Within HSE06 (relaxed in HSE06), Cl on O's site in amorphous In-Zn oxide (In:Zn = 1:2) (at an O site originally bonded to Zn at 1.88 Å, In at 2.03 Å, In at 2.05 Å) (remark: a learned potential made the glass; not checked against measurements; one site in one model; the ion has left its site, so it's more like an interstitial near a neutral vacancy; includes a lasting rearrangement of the glass) is found to have a (-/+) charge transition level below the CBM of -0.49 eV.
Within DFT-r2SCAN, interstitial O in amorphous InGaZnO4 (cooled at 3 K/ps) (at a site where it rests at charge 0 as a peroxide ion, with O bonded to Ga at 1.89 Å, In at 2.19 Å, and O bonded to Zn at 1.96 Å, In at 2.25 Å, Ga at 2.33 Å) (remark: a learned potential made the glass; not checked against measurements, and a related check on crystals missed; a single hole may be bound too weakly; one site in one model) is found to have a (-/0) charge transition level below the CBM of 0.84 eV, a (2-/-) charge transition level below the CBM of 1.17 eV, an acceptor ionization energy (-/0) of 0.68 eV and a (2-/-) charge transition level above the VBM of 0.35 eV.
O_i defect in amorphous In-Ga oxide, cation ratio In:Ga = 2:1 (at a site where it rests at charge 0 as a peroxide ion, with O bonded to Ga at 2.02 Å, Ga at 2.02 Å, In at 2.30 Å, and O bonded to In at 2.20 Å, In at 2.21 Å) was studied in DFT-r2SCAN (remark: a learned potential made the glass; not checked against measurements, and a related check on crystals missed; a single hole may be bound too weakly; one site in one model), where its (-/0) charge transition level below the CBM equals 0.37 eV, its (2-/-) charge transition level below the CBM equals 0.87 eV, its acceptor ionization energy (-/0) equals 1.01 eV and its (2-/-) charge transition level above the VBM equals 0.50 eV.
Within HSE06 (relaxed in HSE06), interstitial O in a non-crystalline In-Ga-Zn mixed oxide (In:Ga:Zn = 1:2:1 by moles of metal) (at a site where it rests at charge 0 as a peroxide ion, with O bonded to Zn at 2.04 Å, Zn at 2.04 Å, Zn at 2.05 Å, and O bonded to Ga at 2.01 Å, In at 2.20 Å) (remark: a learned potential made the glass; not checked against measurements, and a related check on crystals missed; one site in one model; includes a lasting rearrangement of the glass) is found to have a (2-/-) charge transition level below the CBM of 1.65 eV, a (2-/0) charge transition level above the VBM of 1.61 eV and a (2-/-) charge transition level above the VBM of 1.10 eV.
Within HISS, N on O's site in amorphous In-Ga-Zn oxide (In:Ga:Zn = 3:1:1) (at an O site originally bonded to Ga at 1.87 Å, In at 2.18 Å, In at 2.25 Å, In at 2.30 Å) (remark: a learned potential made the glass; not checked against measurements, and a related check on crystals missed; a single hole may be bound too weakly; one site in one model) is found to have a donor ionization energy (0/+) of 1.43 eV, a (-/0) charge transition level below the CBM of 1.36 eV, a (0/+) charge transition level above the VBM of 1.69 eV and an acceptor ionization energy (-/0) of 1.76 eV.
amorphous In2O3 containing an O_i defect (peroxide configuration when the defect charge is 0, one O coordinated to In at 2.16 and 2.22 Å, the other to In at 2.11, 2.33 and 2.53 Å) was studied in DFT-HSE06 (remark: a learned potential made the glass; not checked against measurements, and a related check on crystals missed; the RPA puts such levels lower in energy; one site in one model), where its (2-/0) charge transition level below the CBM equals 0.29 eV.
V_O in amorphous In-Zn-O (In:Zn = 1:1 at. ratio) (162-atom cell, configuration 3) was studied in DD-PBE0 (remark: a learned potential made the glass; not checked against measurements), where its E_CBM − ε(+2/0), each charge state in its own ground-state site equals -0.24 eV.
Within HSE06 (relaxed in HSE06), N_O in amorphous In-Ga-Zn-O (In:Ga:Zn = 2:3:1) (on the O site with neighbors Ga (1.88 Å), Ga (2.02 Å), Zn (2.12 Å) and In (2.22 Å) in the pristine host) (remark: a learned potential made the glass; not checked against measurements, and a related check on crystals missed; one site in one model) is found to have a donor ionization energy (0/+) of 1.41 eV, a (-/0) charge transition level below the CBM of 1.35 eV, a (-/+) charge transition level above the VBM of 1.46 eV, a (0/+) charge transition level above the VBM of 1.43 eV and an acceptor ionization energy (-/0) of 1.49 eV.
N on O's site in amorphous In-Ga-Zn oxide (In:Ga:Zn = 1:3:2) (at an O site originally bonded to Ga at 1.84 Å, Zn at 1.88 Å, In at 2.22 Å) was studied in HISS (remark: a learned potential made the glass; not checked against measurements, and a related check on crystals missed; a single hole may be bound too weakly; one site in one model), where its donor ionization energy (0/+) equals 2.28 eV, its (-/0) charge transition level below the CBM equals 1.73 eV, its (0/+) charge transition level above the VBM equals 1.60 eV and its acceptor ionization energy (-/0) equals 2.14 eV.
Within r²SCAN+rVV10 + spin-orbit coupling, free-standing hexagonal BN monolayer with one N atom replaced by F (remark: the conduction band edge is a weakly bound state; such values missed their lab check) is found to have a (+/2+) charge transition level below the CBM of 5.81 eV, a donor ionization energy (0/+) of 5.57 eV and a (-/0) charge transition level below the CBM of 0.37 eV.
Within DD-PBE0, N_O in amorphous In-Ga-Zn-O (In:Ga:Zn = 1:1:2) (O site originally coordinated by three Zn (1.93, 2.01, 2.11 Å) and one In (2.08 Å)) (remark: a learned potential made the glass; not checked against measurements, and a related check on crystals missed; one site in one model) is found to have a (-/+) charge transition level below the CBM of 1.11 eV and a (-/+) charge transition level above the VBM of 2.39 eV.
Within HSE06 (relaxed in HSE06), substitutional Cl on the O site in amorphous Ga-Zn-O (Ga:Zn = 5:1) (in place of an O atom that had three Ga nearest neighbors at 1.84, 1.92 and 1.96 Å) (remark: a learned potential made the glass; not checked against measurements; one site in one model) is found to have a (-/+) charge transition level below the CBM of -0.36 eV.